Computed values

Ca4SnTe5 in #139, at 1.5 gigapascals | DFT (r2SCAN) | ΔV/V: -3.376 %
BaAl2Ga2O7 in #176, at 6 gigapascals | hybrid DFT (HSE06) | ΔV/V: -3.435 %
Nb3ZnIn2 in #123, at 6 gigapascals | DFT (r2SCAN) | ΔV/V: -3.776 %
Eu3SnZnTe5 in #160, at 2 gigapascals | DFT-PBEsol | ΔV/V: -4.186 %